Simulation summary

With DFT-r2SCAN, we obtain for the scandium–silicon complex (ScHf–SiHf) in monoclinic hafnium oxide (space group P21/c, No. 14) (remark: some electrons of Sc_Hf–Si_Hf(-3) may be the host's own) a transition level above valence band (-2/-3) of 4.62 eV.